When Si-substituted wurtzite ZnO (cation-site fraction 2.08%) with compensating cation vacancies (cation-site fraction 2.08%) (no applied stress, one SQS realization with cell contents Zn46SiO48) is calculated with DFT-HSE06 (remark: not checked against measurements), the lattice parameter a is 3.249 Å and the c-axis lattice parameter is 5.210 Å.
We ran r2SCAN+rVV10 on perovskite SrTiO3 with 2 Hf for Ti in 8 formula units (one quasi-random cell, stress-free, space group Cc, pseudocubic axes a ≤ b ≤ c) (remark: not checked against measurements; functionals give different space groups) and found that its lattice parameter a is 3.943 Å, its b lattice parameter is 3.943 Å, its c-axis lattice constant is 3.959 Å, its unit-cell volume per formula unit (V/Z) is 61.54 Å3, its ⟨B–X–B⟩ angle (B = octahedral cation, X = bridging anion) is 166.9 ° and its largest departure of a unit-cell angle from 90° is 0.2 °.
We ran DFT (LDA) on layered hexagonal (held flat) AlN with Zn on 8.33% of the cation sites and V on 4.17% of the cation sites (stress-free, one quasi-random Al42Zn4V2N48 cell) (remark: not checked against measurements) and found that its lattice parameter a is 3.283 Å and its c-axis lattice parameter is 4.156 Å.
When wurtzite-type GaN with calcium substituted on 8.33% and titanium on 8.33% of the cation sites (no applied stress, one SQS realization with cell contents Ga40Ca4Ti4N48) is calculated with r2SCAN+rVV10 (remark: not checked against measurements), the lattice parameter a is 3.239 Å and the c-axis lattice parameter is 5.203 Å.
We ran r2SCAN+rVV10 on rutile-structured TiO2 ((100) film at -2% biaxial strain, space group Pnnm, the ideal rutile cell's axes) (remark: not checked against measurements) and found that its lattice parameter a is 4.698 Å, its b lattice parameter is 4.492 Å, its c-axis lattice constant is 2.892 Å and its unit-cell volume per formula unit (V/Z) is 30.51 Å3.
Measurements on MoRh3 (P63/mmc) find a = 5.456, c = 4.35 Å (ε, MgCd3 type). When D019 MoRh3 in P63/mmc is calculated with DFT-r2SCAN, the lattice parameter a is 5.462 Å and the c-axis lattice parameter is 4.337 Å.
We ran DFT-r2SCAN on a random fcc Cu0.833Al0.167 alloy and found that its lattice parameter a is 3.627 Å, its mean Al-Al bond length is 2.717 Å, its Al-Cu bond length (average) is 2.558 Å and its mean Cu-Cu bond length is 2.562 Å.
When RP Sr4Ti3O10 ((001) film at -2% biaxial strain, space group Cmce, the ideal Ruddlesden-Popper cell's axes a ≤ b) is calculated with r2SCAN+rVV10 (remark: not checked against measurements), the lattice parameter a is 3.815 Å, the b lattice parameter is 3.815 Å, the c-axis lattice constant is 28.521 Å, the unit-cell volume per formula unit (V/Z) is 207.60 Å3 and the ⟨B–X–B⟩ angle (B = octahedral cation, X = bridging anion) is 172.9 °.
We ran r2SCAN+rVV10 on polar orthorhombic (Pca21) Hf0.5Zr0.5O2 with Er on 6.25% of the cation sites and compensating vacancies on 1.56% of the O sites ((111) film at +2% biaxial strain, one quasi-random Hf15Zr15Er2O63 cell) (remark: not checked against measurements) and found that its lattice parameter a is 5.301 Å, its unit-cell parameter b is 5.098 Å and its c-axis lattice parameter is 5.124 Å.
When YMgZn in #189 is calculated with DFT-r2SCAN, the lattice parameter a is 7.556 Å and the c-axis lattice parameter is 4.119 Å.
We ran DFT (LDA) on titanium-doped, cation-deficient Al0.67Sc0.33N, hexagonal BN-like polymorph with planarity enforced, 12.5% dopant and 4.17% compensating vacancies on cation sites (no applied stress, one SQS realization with cell contents Al24Sc16Ti6N48) (remark: not checked against measurements) and found that its lattice parameter a is 3.442 Å and its c-axis lattice parameter is 4.231 Å.
In experiments on MgIn3 (Pm-3m), a = 4.6 Å (L1_2 (AuCu3 type)). When MgIn3 in Pm-3m is calculated with RPBE, the lattice parameter a is 4.730 Å.
When lutetium-doped GaN, hexagonal BN-like polymorph with planarity enforced, 16.7% cation-site doping (epitaxially strained to the (0001) plane of the wurtzite phase at -2% biaxial strain, single Ga40Lu8N48 SQS) is calculated with r2SCAN+rVV10 (remark: not checked against measurements), the lattice parameter a is 3.200 Å and the c-axis lattice parameter is 5.540 Å.
We ran r2SCAN+rVV10 on RP Sr2TiO4 ((001) film clamped to the lattice of LaNiO3, space group I4/mmm, the ideal Ruddlesden-Popper cell's axes a ≤ b) (remark: not checked against measurements) and found that its lattice parameter a is 3.806 Å, its b lattice parameter is 3.806 Å, its c-axis lattice constant is 12.710 Å, its unit-cell volume per formula unit (V/Z) is 92.04 Å3 and its ⟨B–X–B⟩ angle (B = octahedral cation, X = bridging anion) is 180.0 °.
We ran DFT (LDA) on perovskite-type BaTiO3 in which calcium replaces 6 of the barium atoms in 8 formula units (one stress-free SQS supercell, P42mc symmetry, apc ≤ bpc ≤ cpc) (remark: not checked against measurements) and found that its lattice parameter a is 3.815 Å, its b lattice parameter is 3.815 Å, its c-axis lattice constant is 3.849 Å and its unit-cell volume per formula unit (V/Z) is 56.01 Å3.
When the wurtzite polymorph of GaN with 2.08 vacancies per 100 cation sites charge-balanced by 2.08 vacancies per 100 N sites (Ga47N47 supercell, cell shape and volume relaxed to zero stress) is calculated with DFT-r2SCAN, the lattice parameter a is 3.191 Å and the c-axis lattice parameter is 5.198 Å.
We ran r2SCAN+rVV10 on Zr-substituted wurtzite Al0.75Sc0.25N (cation-site fraction 6.25%) with compensating cation vacancies (cation-site fraction 2.08%) ((0001) growth plane, +1% biaxial strain, disorder represented by a single quasi-random Al32Sc12Zr3N48 supercell) (remark: not checked against measurements) and found that its lattice parameter a is 3.308 Å and its c-axis lattice parameter is 4.874 Å.
We ran DFT (LDA) on TiO2 in the rutile structure with Ca on 1 of the Ti sites and 1 O site left vacant in 12 formula units (most stable configuration found, fully relaxed, Pm symmetry, ideal rutile axes, a ≤ b) (remark: not checked against measurements; the rutile cell is partly reconstructed; the rutile cell can't hold a distortion that may lower it) and found that its lattice parameter a is 4.578 Å, its b lattice parameter is 4.578 Å, its c-axis lattice constant is 2.934 Å, its unit-cell volume per formula unit (V/Z) is 30.74 Å3 and its largest departure of a unit-cell angle from 90° is 0.9 °.
When ZB AlN containing 8.33% ytterbium (cation basis) (no applied stress, one SQS realization with cell contents Al44Yb4N48) is calculated with DFT-r2SCAN (remark: not checked against measurements), the lattice parameter a is 4.435 Å.
When Hf0.25Zr0.75O2:Ge (Pca2₁, Ge on 3.12% of cation sites) (no applied stress, one SQS realization with cell contents Zr24Hf7GeO64) is calculated with r2SCAN+rVV10 (remark: not checked against measurements), the lattice parameter a is 5.272 Å, the unit-cell parameter b is 5.041 Å and the c-axis lattice parameter is 5.068 Å.
We ran DFT-PBEsol on perovskite-type SrTiO3 in which calcium replaces 5 of the strontium atoms in 8 formula units (unstressed Pm structure, one quasi-random configuration, a ≤ b ≤ c in pseudocubic notation) (remark: not checked against measurements) and found that its lattice parameter a is 3.832 Å, its b lattice parameter is 3.847 Å, its c-axis lattice constant is 3.848 Å and its unit-cell volume per formula unit (V/Z) is 56.72 Å3.
We ran DFT-PBEsol on the 16-formula-unit anatase TiO2 cell containing 1 Y_Ti and 1 Cl_O (minimum-energy configuration among those sampled, fully optimized, Pm symmetry, axes as in undistorted anatase, ordered a ≤ b) (remark: not checked against measurements) and found that its lattice parameter a is 3.802 Å, its b lattice parameter is 3.829 Å, its c-axis lattice constant is 9.733 Å, its unit-cell volume per formula unit (V/Z) is 35.42 Å3 and its largest departure of a unit-cell angle from 90° is 0.6 °.
When wz-AlN with O impurities on 12.5% of anion lattice sites, compensated by vacancies on 4.17% of cation lattice sites (Al46N42O6 supercell, cell shape and volume relaxed to zero stress) is calculated with DFT (LDA) (remark: not checked against measurements), the lattice parameter a is 3.090 Å and the c-axis lattice parameter is 4.924 Å.
We ran DFT (LDA) on a rutile TiO2/SnO2 (110) superlattice (space group Pm, stress-free 1/1 cation-layer sequence, a ≤ b along the ideal rutile cell axes) (remark: not checked against measurements) and found that its lattice parameter a is 4.666 Å, its b lattice parameter is 4.666 Å, its c-axis lattice constant is 3.058 Å, its unit-cell volume per formula unit (V/Z) is 33.28 Å3 and its largest departure of a unit-cell angle from 90° is 0.9 °.